Simulation summary

crystal  case  theory  shortest Hf-Ru bond length between adsorbate and surface [Å]
Hf(NEt2)4 adsorbed on bare Ru(0001)  coverage 0.63 per nm², intact  rev-vdW-DF2  2.86